Calculated properties

compound; space group; case; theory; remark; result
AgMgSr; P4/nmm; -; r²SCAN+SOC; -; DOS near E_F (about ±0.2 eV) 0.649 states/eV per atom
RhSn2; I4/mcm; (101) surface, 4.2 Å film; PBEsol; -; DOS near E_F (about ±0.2 eV) 0.669 states/eV per atom
CoHf2N2; I4/mmm; (001) surface, 11.6 Å film; rMS-RPBEl; -; DOS near E_F (about ±0.2 eV) 0.379 states/eV per atom
Au4Ca3Ge2; C2/m; (110) surface, 8.2 Å film; WC; -; DOS near E_F (about ±0.2 eV) 0.421 states/eV per atom
NiCo3Mn4; I4/mmm; (100) surface, 8.0 Å film; r2SCAN; -; "DOS near E_F (about ±0.2 eV) 0.478 states/eV per atom; degree of spin polarisation around E_F 6.56 %; maximum site-projected spin moment 3.761 μ_B"
Ga4CuAg; P4/mmm; (101) surface, 13.7 Å film; r²SCAN+rVV10; -; DOS near E_F (about ±0.2 eV) 0.333 states/eV per atom
GaAgPtMg; F-43m; (110) surface, 4.5 Å film; PBEsol; doubtful; DOS near E_F (about ±0.2 eV) 0.583 states/eV per atom
MoV2Nb8; C2/m; (100) surface, 22.6 Å film; r2SCAN; -; DOS near E_F (about ±0.2 eV) 1.304 states/eV per atom
IrCuLaGe2; I-4m2; -; r2SCAN; -; DOS near E_F (about ±0.2 eV) 0.633 states/eV per atom
Ca2RhGeSn; C2/m; (010) surface, 8.8 Å film; r²SCAN+D3(BJ); -; DOS near E_F (about ±0.2 eV) 0.479 states/eV per atom
Ga2Ni3Mn; P-3m1; (10-10) surface, 7.0 Å film; PBEsol; -; "DOS near E_F (about ±0.2 eV) 0.627 states/eV per atom; degree of spin polarisation around E_F -15.23 %; maximum site-projected spin moment 3.331 μ_B"
AgAuMg2; -; slab model of the (110) surface, about 9 Å thick; HSEsol; -; DOS near E_F (about ±0.2 eV) 0.292 states/eV per atom